crystal  system  theory  remark  result
Ni(CH3CH(CH2)NCHCHNCH(CH3)CH3)* on Al-terminated NiAl(100)  -  rev-vdW-DF2  this method missed its lab check  formation energy (against Ni(s), CH4(g), NH3(g) and H2(g)) 4.09 eV
adsorbed BOC(CH3)(CHC(CH3)(O)) on Rh(100)  -  optB88-vdW//rev-vdW-DF2  the same calculation in rev-vdW-DF2 missed its lab check  formation energy (against BH3(g), H2O(g), CH4(g) and H2(g)) 1.26 eV
V_C near the interface of SiO2 on the 4H polytype of SiC, (1-100) face  2.0 Å into the 4H-SiC from interface 1, at a site bonded to 4 Si, Fermi level at the VBM of 4H-SiC, against graphite  HISS  one site in one model; the defect moves or rebonds away from this site; includes a wider rearrangement of the stack; not checked against measurements  formation energy (charge +2) 0.82 eV
S on O's site near the interface of amorphous HfO2 on monolayer MoS2  1.4 Å into the amorphous HfO2 from interface 2, at a site bonded to 4 Hf, Fermi level at the VBM of monolayer MoS2, against orthorhombic S8 and O2 molecules  r²SCAN+rVV10  one site in one model; includes a wider rearrangement of the stack; not converged with the cell's size; not checked against measurements  formation energy (charge +2) 1.95 eV
HCO on CO/Ir(111) at a precoverage of 3.9 CO/nm²  1.03 nm² of surface per periodic cell  rev-vdW-DF2  this method missed its lab check on clean surfaces  formation energy (against CH4(g), H2O(g) and H2(g)) 1.33 eV; change in adsorption energy from the clean surface (positive if weaker) 0.19 eV
Al on Si's site near the interface of SiO2 on the polar faces of Al0.25Ga0.75N  1.9 Å into the amorphous SiO2 from interface 2, the N face, (000-1), of Al0.25Ga0.75N against SiO2, at a site bonded to 1 N + 3 O, Fermi level at the VBM of Al0.25Ga0.75N, against fcc Al and Si  r2SCAN meta-GGA  one site in one model; includes a wider rearrangement of the stack; not checked against measurements  formation energy (charge +1) 0.88 eV
SiN(C(CH3)(NCH(CH3)2))(CH(CH3)2) adsorbed on Ni/Si-terminated NiSi(010) (axes b < a < c)  -  r²SCAN+rVV10//rev-vdW-DF2  the same calculation in rev-vdW-DF2 missed its lab check; the surface itself rearranges  formation energy (against CH4(g), NH3(g), SiH4(g) and H2(g)) 4.89 eV
F_O in amorphous In-Ga oxide (In:Ga = 1:2)  O site, pre-defect bonds to Ga of 1.87/1.88/2.04 Å, E_F = E_C, vs. ½F2 and ½O2  HISS  a learned potential made the glass; not checked against measurements; one site in one model; includes a lasting rearrangement of the glass  formation energy (charge +1) 0.14 eV